With r²SCAN, we obtain for the point defect V_Ir (q = 0) in Al3IrTa2 (P6_3/mmc, No. 194) (36-atom cell, μ_i = μ_i(pure element)) a formation enthalpy of 3.53 eV. Calculations on a neutral F interstitial in RbHgBiBr6 (P312) (27-atom cell, from the pure elements) with r²SCAN (remark: doubtful: it includes the strain energy of another functional's geometry) yield a formation enthalpy of -1.28 eV. With HSE, we obtain for the point defect Co_P (q = 0) in CoTa4P (I422, No. 97) (24-atom cell, μ_i = μ_i(pure element)) (remark: doubtful: it includes the strain energy of another functional's geometry) a formation enthalpy of 3.21 eV. Calculations on the point defect V_Br (q = 0) in GaCuBr4 (I-4, No. 82) (30-atom cell, μ_i = μ_i(pure element)) with HSE yield a formation enthalpy of 2.66 eV. With PET-OMat-S (machine-learned potential), we obtain for the point defect B_i (q = 0) in AuPt3 (R-3m, No. 166) (Pt-rich environment, 36 atoms per supercell) a formation enthalpy of -0.64 eV. Calculations on the point defect V_Se (q = 0) in AgLaOSe (P4/nmm, No. 129) (32-atom cell, μ_i = μ_i(pure element)) with GGA-PBEsol yield a formation enthalpy of 2.09 eV. With LDA, we obtain for a neutral Hf vacancy (3-fold site) in Hf3AlC2 MAX phase (P63/mmc) (36-atom cell, from the pure elements) (remark: doubtful: it includes the strain energy of another functional's geometry) a formation enthalpy of 5.96 eV. Calculations on the point defect O_i (q = 0) in ordered Sn0.4Ge0.6 (Cm, No. 8) (Sn-rich environment, 30 atoms per supercell) with OFR2 (remark: doubtful: it includes the strain energy of another functional's geometry) yield a formation enthalpy of -1.73 eV.